Calculated properties

Within r2SCAN+rVV10, TaMoS₄ (space group R3m, #160) is found to have a magnetization M of 0.10 Bohr magnetons per atom.
Within optB86b-vdW, tetragonal copper(I) iodide is found to have a magnetization M of 0.00 Bohr magnetons per atom.
Within r2SCAN+rVV10, In₃Ta₃O₆(BO₃)₂ (space group P6̄2m, #189) is found to have a magnetization M of 0.00 Bohr magnetons per atom.
boron nitride (BN) (space group P6̄m2, #187) was studied in optB86b-vdW, where its magnetization M equals 0.00 Bohr magnetons per atom.
Within DFT (r2SCAN), RbKCaAuBi (space group P4/nmm, #129) is found to have a magnetization M of 0.00 Bohr magnetons per atom.
Th₂PoTe (space group Fm3̄m, #225) was studied in DFT (r2SCAN), where its magnetization M equals 0.00 Bohr magnetons per atom.
AgGaAl₆ (space group R3̄m, #166) was studied in DFT (r2SCAN), where its magnetization M equals 0.00 Bohr magnetons per atom.
calcium hydride chloride (CaHCl) (space group P6̄m2, #187) was studied in DFT (r2SCAN), where its magnetization M equals 0.00 Bohr magnetons per atom.
Within r2SCAN+rVV10, Ca₃SnN (space group Pm3̄m, #221) is found to have a magnetization M of 0.09 Bohr magnetons per atom.
Li₃CaNbO₅ (space group P1, #1) was studied in hybrid DFT (HSE06), where its magnetization M equals 0.00 Bohr magnetons per atom.
Li2TiN2 (space group I-42d) was studied in r2SCAN+rVV10, where its magnetization M equals 0.00 Bohr magnetons per atom.
LiAlSiSe4 (space group I222) was studied in r2SCAN+rVV10, where its magnetization M equals 0.00 Bohr magnetons per atom.